[HSE] alpha-aluminum(III) oxide (No. 167), zinc-hydrogen pair (Zn_Al–H_i), net spin moment: 1 μB for charge -1, 0 μB for charge -2 (remark: one charge is never the lowest (negative U); the pair isn't bound at some charges; such values missed their lab check): E(q = -1, Req of q = -2) − E(q = -1, Req of q = -1) = 1.99 eV, Huang–Rhys factor for lattice relaxation after the charge-state change -2 → -1, evaluated in charge state -1 = 39, effective phonon frequency ħΩ for charge state -1 in the -1/-2 configuration coordinate diagram = 45 meV, E(q = -2, Req of q = -1) − E(q = -2, Req of q = -2) = 2.09 eV, Huang–Rhys factor for lattice relaxation after the charge-state change -1 → -2, evaluated in charge state -2 = 37, effective phonon frequency ħΩ for charge state -2 in the -1/-2 configuration coordinate diagram = 50 meV
[r²SCAN] 4H-carborundum, sulfur-nitrogen pair (S_C–N_i), h configuration on the C sublattice, M(q = +1) = 0 μ_B, M(q = 0) = 1 μ_B, with the q = 0 state metastable (remark: one charge is never the lowest (negative U); from an extrapolated curve; such values missed their lab check): E(q = 0, Req of q = +1) − E(q = 0, Req of q = 0) = 0.40 eV, Huang–Rhys factor for lattice relaxation after the charge-state change +1 → 0, evaluated in charge state 0 = 8.1